Computed values

With PBE0-1/3+SOC, we obtain for HfTi2Pt4As4 (No. 121) a calculated E_gap of 2.36 eV.
Calculations on ZrTaMoSi6 (No. 3) with SCAN+rVV10 yield a calculated E_gap of 0.00 eV.
Calculations on In2Al4P3As3 (No. 156) (constrained to the Ga2Al4P3As3 lattice) with PBEsol yield a calculated E_gap of 1.22 eV.
With LDA, we obtain for Ga3N2As (P63mc) a calculated E_gap of 0.00 eV.